DFT results

Task: estimate the SCAN result for a sheet of WMoSe4 (+0.75% uniaxial strain in its plane, at right angles to a shortest lattice vector).
Answer: conduction band minimum below the vacuum level 3.90 eV

Q: What does r2SCAN+D3(BJ) give for a sheet of Bi2Se3?
A: The conduction band minimum below the vacuum level is 4.96 eV.

Q: What does DFT (PBE) give for a 2D form of HfSSe?
A: The conduction band minimum below the vacuum level is 4.98 eV.

Task: estimate the DFT (PBE) result for a 2D form of Hf₂S₂SeTe (remark: doubtful).
Answer: conduction band minimum below the vacuum level 5.10 eV

Q: What does DFT-LDA give for a 2D form of SnSb₂Te₄?
A: The conduction band minimum below the vacuum level is 4.44 eV.

Task: estimate the DFT (PBE) result for a 2D form of tungsten disulfide.
Answer: conduction band minimum below the vacuum level 3.87 eV

Task: estimate the DFT (PBE) result for a 2D form of MoWTe₄ (biaxial strain ε∥ = -1.5%).
Answer: conduction band minimum below the vacuum level 3.52 eV

Q: What does r2SCAN meta-GGA give for a sheet of MnCl2 (remark: not the ground state)?
A: The conduction band minimum below the vacuum level is 3.94 eV.

Q: What does HSE06 hybrid DFT give for a sheet of FeGaO2I2 (remark: doubtful)?
A: The conduction band minimum below the vacuum level is 4.36 eV.

Q: What does optB88-vdW give for a sheet of Sn3S2Se4 (remark: doubtful)?
A: The conduction band minimum below the vacuum level is 5.42 eV.

Task: estimate the DFT (PBEsol) result for a 2D form of In₅SbSe₉ (remark: doubtful).
Answer: conduction band minimum below the vacuum level 5.13 eV

Q: What does DFT (PBE) give for a 2D form of ZrSSe?
A: The conduction band minimum below the vacuum level is 5.11 eV.

Q: What does HSE06 hybrid DFT give for a 2D form of SnGeSSe₃ (remark: doubtful)?
A: The conduction band minimum below the vacuum level is 5.44 eV.

Q: What does DFT (PBE) give for a 2D form of Sc₂PCl₂I?
A: The conduction band minimum below the vacuum level is 3.69 eV.

Q: What does DFT (PBEsol) give for a 2D form of indium monotelluride (keeping the InSe lattice)?
A: The conduction band minimum below the vacuum level is 3.71 eV.

Q: What does HSE06@PBE give for a 2D form of WSeTe?
A: The conduction band minimum below the vacuum level is 3.09 eV.

Task: estimate the DFT-LDA result for a 2D form of Zr₂SSe₃ (keeping the Sn₂SSe₃ lattice) (remark: doubtful).
Answer: conduction band minimum below the vacuum level 5.45 eV

Q: What does HSE06@PBE give for a sheet of PbO2?
A: The conduction band minimum below the vacuum level is 7.03 eV.

Task: estimate the HSE06@PBE result for a sheet of CdPb3O4 (+1.6% biaxial strain in its plane) (remark: doubtful).
Answer: conduction band minimum below the vacuum level 2.54 eV

Q: What does r2SCAN meta-GGA give for a 2D form of SnBiSbTe₄ (remark: doubtful)?
A: The conduction band minimum below the vacuum level is 4.29 eV.

Task: estimate the HSE06 hybrid DFT result for a 2D form of PbCdBr₄ (biaxial strain ε∥ = +0.5%).
Answer: conduction band minimum below the vacuum level 3.34 eV

Q: What does PBE0@PBE give for a 2D form of thallium iodide?
A: The conduction band minimum below the vacuum level is 1.89 eV.

Task: estimate the RPBE result for a 2D form of SnSeS (biaxial strain ε∥ = +0.75%).
Answer: conduction band minimum below the vacuum level 5.28 eV

Task: estimate the revPBE result for a 2D form of WSSe (remark: doubtful).
Answer: conduction band minimum below the vacuum level 3.32 eV